First-principles data

crystal  symmetry  system  theory  remark  top optical phonon [cm-1]
Nb1 Re2 Ta3  P4/mmm  -  PBEsol  without LO-TO splitting  237
Br1 Cs2 F5 K1 Mo1  I4mm  +1.5% biaxial strain parallel to (001)  PBEsol  without LO-TO splitting  473